Computed values

| Formula | Case | Functional | Remark | Result |
|---|---|---|---|---|
| clean silicon (001) surface with the 2×1 reconstruction | reaction GeH3C4H9(g) → GeH2C4H9* + H* (dissociative adsorption) at neighbouring atoms of two dimers in one row (bare Si and bare Si), in-plane supercell area of 2.36 nm² | HSE06-D3(BJ)//r2SCAN+rVV10 | a state with two lone dangling bonds may have a lower, spin-polarized form; its k-points omit Γ, so the gap may be too wide | calculated thin-slab band gap including surface states with the products adsorbed 0.93 eV |
| amorphous SiO2 with 4.1 OH per nm² | etch step (*O)2SiF2 + H(g) → (*O)SiHF2 + *O• (H• breaking the Si-O back bond, from the Si side; once the site has reacted with 1 HF), at a site with one Si that starts bonded to F at 1.57, F at 1.58, O at 1.60 and O at 1.61 Å, whose 1.61 Å bond breaks, 1.45 nm² cell | r2SCAN+rVV10 | its electronic state is in doubt; one patch of a glass that a learned potential made; one site of one small amorphous model; other bonds change too; the surface is metastable, as it has a lower form | calculated band gap of the thin slab with adsorbed products, including surface states 0.95 eV |
| amorphous Si2N2O with 1.7 NH2, 3.4 OH and 3.4 NH per nm² | etch step (*N)(*O)2SiF + HF(g) + H2O(g) → (*N)(*O)SiF2 + *OH + H2O(g) (HF breaking the Si-O back bond, with H2O as the proton's relay), at the Si that starts bonded to F at 1.59, O at 1.62, O at 1.62 and N at 1.70 Å, whose 1.62 Å bond breaks, 1.18 nm² cell | r2SCAN+rVV10 | its edge-sharing tetrahedra may be unusually reactive; one patch of a glass that a learned potential made; one site of one small amorphous model; the surface is metastable, as it has a lower form | calculated gap between the highest occupied and lowest unoccupied levels of the thin slab, surface states included, after the step and loss of any gaseous product 4.43 eV |
| β-Si₃N₄(0001) with a mixed termination of 6.0 NH and 6.0 F per nm² | etch step (*N)2(*NH)SiF + HCl(g) → (*N)(*NH)SiClF + *NH (HCl breaking the Si-N back bond (to *N)), simulation cell of 1.50 nm² | r2SCAN+rVV10 | one edge is a state of the slab's back | calculated Eg of the thin slab before reaction, surface states included 4.59 eV; calculated band gap of the thin slab with adsorbed products, including surface states 4.62 eV |
| hydroxylated α-Al₂O₃(0001) surface bearing 15.3 bridging OH per nm² | reaction O-H* + (O)2Zr(C5H5)(NMe2)* → (O)3Zr(C5H5)* + HNMe2 (later ligand exchange; following O-H* + ZrCp(NMe2)3 → O-Zr(C5H5)(NMe2)2* + HNMe2 and then O-H* + O-Zr(C5H5)(NMe2)2* → (O)2Zr(C5H5)(NMe2)* + HNMe2; the grafted Zr is bonded to three O of the surface), in-plane supercell area of 1.37 nm² | r2SCAN+rVV10 | the proton has already passed before the step; the starting fragment isn't quite the equation's | calculated thin-slab Eg including surface states prior to reaction 4.46 eV; calculated E_gap (thin slab, incl. surface states, after reaction, any gas product removed) 4.47 eV |
| H-saturated Si(001)-(2×1) with in-plane strain εxx = εyy = −3.0% | neutral Ga atom on Si's site, in-plane supercell area of 2.22 nm² | HSE06-D3(BJ)//r2SCAN+rVV10 | its k-points omit Γ, so the gap may be too wide | calculated gap of the thin slab with its surface states (with Ga in the top atomic layer, without that site's H) 1.53 eV; highest occupied level of the slab (with Ga in the top atomic layer, without that site's H, relative to vacuum) -5.04 eV; lowest unoccupied level of the slab (with Ga in the top atomic layer, without that site's H, relative to vacuum) -3.52 eV |
| H-covered Ge(110) with one adatom bound to each topmost Ge | etch step (*Ge)(*GeH)2GeF + HF(g) + NH3(g) → (*GeH)2GeF2 + *GeH + NH3(g) (HF breaking the Ge-Ge back bond, with NH3 as the proton's relay), simulation cell of 1.36 nm² | HSE06-D3(BJ)//r2SCAN+rVV10 | its k-points omit Γ, so the gap may be too wide | calculated Eg of the thin slab before reaction, surface states included 2.48 eV; vacuum-aligned HOMO level of the starting slab -5.36 eV; E_LUMO − E_vac of the slab before reaction -2.88 eV; calculated gap between the highest occupied and lowest unoccupied levels of the thin slab, surface states included, after the step and loss of any gaseous product 2.49 eV; top of the slab's occupied states relative to vacuum at the end of the step, with any evolved gas removed -5.75 eV; E_LUMO of the reacted slab (E_vac = 0, any gas product removed) -3.26 eV |
| hydroxylated wurtzite ZnO(0001) with 5.6 bridging OH per nm² | etch step *Zn + *OH + HF(g) + H2O(g) → *Zn-F + H2O(g) + H2O(g) (HF turning OH into H2O, with H2O as the proton's relay), simulation cell of 1.08 nm² | HSE06-D3(BJ)//r2SCAN+rVV10 | the polar slab has an unscreened field | calculated Eg of the thin slab before reaction, surface states included 2.83 eV; vacuum-aligned HOMO level of the starting slab -5.01 eV; E_LUMO − E_vac of the slab before reaction -2.18 eV |
| clean amorphous InGaZnO₄ surface | etch step (*Br)(*OH)GaBr2 → the surface without it + GaBr3(g) (GaBr3 leaving; once the site has reacted with 3 HBr), Ga site, starting coordination 1 O (1.93 Å) + 3 Br (2.28, 2.28, 2.39 Å), rupture of the 1.93 Å bond, lateral cell area 1.16 nm² | r2SCAN+rVV10 | it's only for a move to another site; one patch of a glass that a learned potential made; the saddle may be that of another motion | calculated electronic band gap of the thin slab in the transition structure, with surface states included 1.90 eV |
| bixbyite In₂O₃(111) with a fluorinated surface holding 10.1 F per nm² | etch step *InF3 + *O + HF(g) + H2O(g) → *InF3-F + *O-H + H2O(g) (HF splitting its H-F bond over InF3 and O, with H2O as the proton's relay), at a site with one In that starts bonded to O at 2.09, O at 2.17, O at 2.29, F at 2.11, F at 2.16 and F at 2.24 Å, 1.78 nm² cell | HSE06-D3(BJ)//r2SCAN+rVV10 | one edge is a state of the slab's back; the surface has many forms, and lower ones may exist | calculated Eg of the thin slab before reaction, surface states included 2.50 eV; vacuum-aligned HOMO level of the starting slab -8.45 eV; E_LUMO − E_vac of the slab before reaction -5.96 eV; calculated electronic band gap of the thin slab in the transition structure, with surface states included 2.52 eV |
| hydroxylated monoclinic HfO2(001), with 7.6 bridging OH per nm² | reaction O-H* + SiH3(NiPr2) → O-SiH3* + HNiPr2 (first ligand exchange), 1.06 nm² cell | HSE06-D3(BJ)//r2SCAN+rVV10 | - | calculated thin-slab Eg including surface states prior to reaction 5.94 eV; vacuum-referenced highest occupied level of the unreacted slab -7.85 eV; vacuum-referenced LUMO level of the slab prior to the reaction -1.92 eV |
| bare β-Ga2O3(010) | etch step *OH + *OH → *O + H2O(g) (H2O forming from OH and a neighbouring OH; once the site has reacted with 2 HF), 1.37 nm² cell | HSE06-D3(BJ)//r2SCAN+rVV10 | the saddle covers only a later part of the step; the surface is metastable, as it has a lower form | calculated electronic band gap of the thin slab in the transition structure, with surface states included 3.04 eV |
| otherwise clean GaP(001)-2×4 with mixed dimers | reaction H2(g) + Cl* → H* + HCl(g) (exchange with a surface group; the molecule's H atom bonds to the surface group's Cl atom, and the rest of the molecule stays on the surface) at a surface Ga atom, an adjacent P capped with H, A_cell = 2.36 nm² | HSE06-D3(BJ)//r2SCAN+rVV10 | its k-points omit Γ, so the gap may be too wide | calculated thin-slab Eg including surface states prior to reaction 1.94 eV; vacuum-referenced highest occupied level of the unreacted slab -5.41 eV; vacuum-referenced LUMO level of the slab prior to the reaction -3.47 eV; calculated E_gap (thin slab, incl. surface states, after reaction, any gas product removed) 1.93 eV; top of the slab's occupied states referenced to vacuum after the step once any gaseous product has left -5.09 eV; post-reaction slab LUMO (vs. vacuum, any volatile product removed) -3.16 eV |
| pristine monoclinic ZrO₂(001) | etch step *ZrBr + HBr(g) → *ZrBr-Br + H (on 1 O), where Br is shared with Zr (HBr splitting its H-Br bond; once the site has reacted with 1 HBr), simulation cell of 1.07 nm² | HSE06-D3(BJ)//r2SCAN+rVV10 | the surface is metastable, as it has a lower form | calculated Eg of the thin slab before reaction, surface states included 4.85 eV; vacuum-aligned HOMO level of the starting slab -8.16 eV; E_LUMO − E_vac of the slab before reaction -3.30 eV; calculated band gap of the thin slab with adsorbed products, including surface states 4.11 eV |
| bare InP(110) | reaction Si2H6(g) → SiH3* + SiH3* (dissociative adsorption; SiH3 goes to the In atom and SiH3 to the P atom) at two top atoms that face each other across a trough (bare In and bare P), in-plane supercell area of 1.47 nm² | r2SCAN+rVV10 | its k-points omit Γ, so the gap may be too wide | calculated thin-slab Eg including surface states prior to reaction 1.96 eV; calculated thin-slab band gap with surface states for the activated complex 1.90 eV; calculated thin-slab band gap including surface states with the products adsorbed 1.83 eV |
| bare diamond(100), with symmetric dimers (2×1) | etch step XeF2(g) → F (on 1 C) + XeF (on 1 C) (XeF2 breaking its Xe-F bond), 1.01 nm² cell | HSE06-D3(BJ)//r2SCAN+rVV10 | its k-points omit Γ, so the gap may be too wide; r2SCAN+rVV10's magnetism here may be an artefact | calculated Eg of the thin slab before reaction, surface states included 2.64 eV; vacuum-aligned HOMO level of the starting slab -6.36 eV; E_LUMO − E_vac of the slab before reaction -3.73 eV; calculated electronic band gap of the thin slab in the transition structure, with surface states included 1.65 eV; calculated band gap of the thin slab with adsorbed products, including surface states 2.63 eV |
| bare GaAs(110) | etch step *AsH2 + *AsH → *As + AsH3(g) (AsH3 forming from AsH2 and a neighbouring AsH; once the site has reacted with 3 HBr), 1.35 nm² cell | HSE06-D3(BJ)//r2SCAN+rVV10 | its k-points omit Γ, so the gap may be too wide; the product's form varies between like surfaces | calculated gap between the highest occupied and lowest unoccupied levels of the thin slab, surface states included, after the step and loss of any gaseous product 1.98 eV; top of the slab's occupied states relative to vacuum at the end of the step, with any evolved gas removed -6.28 eV; E_LUMO of the reacted slab (E_vac = 0, any gas product removed) -4.30 eV |
| 4H-SiC(112̄0) with hydrogen surface termination | reaction CH4(g) + H* → CH3* + H2(g) (exchange with a surface group; the two bonds swap partners) at a surface Si atom, in-plane supercell area of 1.07 nm² | HSE06-D3(BJ)//r2SCAN+rVV10 | its k-points omit Γ, so the gap may be too wide | calculated thin-slab Eg including surface states prior to reaction 4.53 eV; vacuum-referenced highest occupied level of the unreacted slab -5.99 eV; vacuum-referenced LUMO level of the slab prior to the reaction -1.46 eV; calculated thin-slab band gap with surface states for the activated complex 4.27 eV; calculated E_gap (thin slab, incl. surface states, after reaction, any gas product removed) 4.53 eV; top of the slab's occupied states referenced to vacuum after the step once any gaseous product has left -5.89 eV |
| otherwise chlorine-terminated Si(001)-2×1 surface | reaction SnCl2(g) → SnCl2* (addition to dangling bonds; the Sn atom bridges the two sites) at the two atoms of one dimer (bare Ge and bare Ge), in-plane supercell area of 2.36 nm² | HSE06-D3(BJ)//r2SCAN+rVV10 | its k-points omit Γ, so the gap may be too wide | calculated thin-slab Eg including surface states prior to reaction 1.65 eV; vacuum-referenced highest occupied level of the unreacted slab -6.46 eV; vacuum-referenced LUMO level of the slab prior to the reaction -4.81 eV; calculated thin-slab band gap including surface states with the products adsorbed 2.22 eV |
| H-covered Si(001)-2×1, strained by −3.0% in its plane | neutral Bi atom on Si's site, 2.22 nm² cell | HSE06-D3(BJ)//r2SCAN+rVV10 | its k-points omit Γ, so the gap may be too wide | calculated gap of the thin slab with its surface states (with Bi in the top atomic layer, without that site's H) 1.55 eV; highest occupied level of the slab (with Bi in the top atomic layer, without that site's H, relative to vacuum) -5.07 eV; lowest unoccupied level of the slab (with Bi in the top atomic layer, without that site's H, relative to vacuum) -3.52 eV |